clean germanium (001) surface with a 2×1 reconstruction, reaction SiH2Cl2(g) → SiHCl2* + H* (dissociative adsorption; SiHCl2 goes to the Sn atom and H to the Ge atom) at neighbouring atoms of two dimers in one row (bare Ge and bare Sn), 2.56 nm² simulation cell / r2SCAN+rVV10 / Si-Sn distance at the transition state (a bond that the reaction forms) 2.91 Å / H-Ge distance at the transition state (a bond that the reaction forms) 1.81 Å / Si-H distance at the transition state (a bond that the reaction breaks) 1.67 Å / lower bound on the transition state's imaginary frequency 104 cm-1